crystal	system	theory	remark	minimum H-Si distance between adsorbate H and surface Si [Å]	largest Si-H bond length change, adsorbed minus free molecule [Å]	largest Si-C bond length change, adsorbed minus free molecule [Å]
SiHMe3 adsorbed on bare β-Si3N4(0001)	coverage 0.67 × 10¹⁴ cm⁻², molecular state	r²SCAN+rVV10	the surface is metastable, as it has a lower form; at best metastable, as a reacted form is lower in r2SCAN+rVV10	1.60	0.093	-0.026